Calculated properties

Task: estimate the HSE06 ΔSCF on r2SCAN geometries result for the nearest metal to an H on metal at an O vacancy holding two H (charge 0) in amorphous InGaZnO4 quenched at 270 K/ps (remark: not checked against measurements; a learned potential made the glass; some sites include a lasting rearrangement of the glass).
Answer: Ga 2p binding energy minus its mean value in the defect-free film (averaged over 8 Ga sites) 0.10 eV, lowest Ga 2p binding energy shift among 8 Ga sites with respect to the Ga average in the defect-free film -0.13 eV, Ga 2p BE shift vs. the defect-free film's Ga mean (highest of 8 sites occupied by Ga) 0.39 eV, 1σ of the Ga 2p CLS (N = 8 sites with Ga as that atom) 0.16 eV, Zn 2p binding energy minus its mean value in the defect-free film (averaged over 5 Zn sites) 0.13 eV and lowest Zn 2p binding energy shift among 5 Zn sites with respect to the Zn average in the defect-free film 0.04 eV

Task: estimate the r²SCAN result for the C-P pair (C_Si–P_Si) in low quartz (SiO2) (charge +1, atom: C with 3 O at 1.28 to 1.29 Å, part of the defect).
Answer: ground-state Bader charge of C 2.42 e